Computed values

crystal & symmetry & method & formation energy from the elements [eV per atom] \\
\hline
InCs$_2$Br$_4$Cl & I4mm & PBEsol & -1.53 \\
Pd$_3$CuSr$_4$ & Pm & PBEsol & -0.38 \\